Computed values

Formula; Case; Theory; Remark; Result
CoSi2(111) (bare, Si-Co-Si termination); "surface Co atom (bonded to 7 Si, and to O of the adsorbate; 0.6 Å below the adsorbate-free surface's top heavy atom) beside reacted H2O2 (split into OH (on Si) and OH (on Co and Si)), coverage 0.91 per nm²"; PBEsol ΔSCF on r²SCAN+rVV10 geometries; "its lab check passed, but had no case like this; other products may be lower"; Co 2p3/2 core-level shift with respect to the substrate line -0.29 eV
bare (0001)-oriented cobalt surface; "surface Co atom (bonded to 9 Co, and to 2 F of the adsorbate; 0.1 Å above the adsorbate-free surface's top heavy atom) beside reacted F2 (split into 2 × F (on Co)), coverage 1.19 per nm²"; RPBE ΔSCF on r²SCAN+rVV10 geometries; "its lab check passed, but had no case like this; other products may be lower; about the mean of a spin-split line"; Co 2p3/2 core-level shift with respect to the substrate line -0.20 eV
amorphous SiO2 with a surface OH density of 4.1 nm⁻²; "Co atom (in a molecule with no bond to the surface; bonded to 7 C) of intact adsorbed CoCp(CO)2, coverage 0.69 per nm²"; r²SCAN ΔSCF on r²SCAN+rVV10 geometries; "not checked against measurements; one small patch, and a learned potential made the glass; the surface is metastable, as it has a lower form; less sure for a transition metal in a compound"; "core-level Co 2p3/2 binding-energy shift (relative to Co bonded to 7 C in gaseous CoCp(CO)2) -0.19 eV; initial-state part of the Co 2p3/2 shift (relative to Co bonded to 7 C in gaseous CoCp(CO)2) 0.55 eV; final-state (screening) part of the Co 2p3/2 shift (relative to Co bonded to 7 C in gaseous CoCp(CO)2) -0.74 eV"
bare C54-TiSi2(001); Co atom (bonded to H and 2 C, and to 2 Si and Ti of the surface) of intact adsorbed CoCp2, coverage 0.64 per nm²; RPBE ΔSCF on r²SCAN+rVV10 geometries; "not checked against measurements; the thin slab distorts; the surface is metastable, as it has a lower form; partly dissociated, with a bond stretched by over 18%; less sure for a transition metal in a compound"; core-level Co 2p3/2 binding-energy shift (relative to Co bonded to 7 C in gaseous CoCp(CO)2, after adding the adsorbate-free surface's work function) -4.55 eV
Ir(111) surface with a 1/4 ML (2×2) oxygen overlayer in fcc hollow sites; Co atom (bonded to H, 5 C and Co) of intact adsorbed dicobalt hexacarbonyl tert-butylacetylene, coverage 0.98 per nm²; r²SCAN ΔSCF on r²SCAN+rVV10 geometries; "not checked against measurements; at best metastable, as a reacted form is lower; less sure for a transition metal in a compound"; "core-level Co 2p3/2 binding-energy shift (relative to Co bonded to 5 C and Co in gaseous CCTBA, after adding the adsorbate-free surface's work function) -0.78 eV; initial-state part of the Co 2p3/2 shift (relative to Co bonded to 5 C and Co in gaseous CCTBA, after adding the adsorbate-free surface's work function) 1.40 eV; final-state (screening) part of the Co 2p3/2 shift (relative to Co bonded to 5 C and Co in gaseous CCTBA, after adding the adsorbate-free surface's work function) -2.18 eV"
bare Rh(111); "Co atom (in C10H10Co2O4; bonded to 4 C, and to 3 Rh of the surface) of reacted dicobalt hexacarbonyl tert-butylacetylene (split into C10H10Co2O4 (on Rh) and 2 × CO (on Rh)), coverage 1.01 per nm²"; PBEsol ΔSCF on r²SCAN+rVV10 geometries; "not checked against measurements; other products may be lower; less sure for a transition metal in a compound"; core-level Co 2p3/2 binding-energy shift (relative to Co bonded to 5 C and Co in gaseous CCTBA, after adding the adsorbate-free surface's work function) -2.73 eV
Ru(0001) with one hcp-bound O atom per four top-layer Ru atoms (2×2 periodicity); Co atom (bonded to 7 C, and to 2 Ru of the surface) of intact adsorbed CoCp(CO)2, coverage 0.99 per nm²; PBEsol ΔSCF on r²SCAN+rVV10 geometries; "not checked against measurements; less sure for a transition metal in a compound"; core-level Co 2p3/2 binding-energy shift (relative to Co bonded to 7 C in gaseous CoCp(CO)2, after adding the adsorbate-free surface's work function) -1.92 eV